Simulation summary

At the G0W0@ωB97X-D3(BJ)//ωB97X-D3(BJ) level, gaseous nPrNH2 (name: propylamine) (remark: not checked against measurements) shows a negative of the energy of occupied level 11 relative to vacuum, counted from the highest, degenerate levels grouped of 21.8 eV, a negative of the energy of occupied level 12 relative to vacuum, counted from the highest, degenerate levels grouped of 24.7 eV and a negative of the energy of occupied level 13 relative to vacuum, counted from the highest, degenerate levels grouped of 27.8 eV.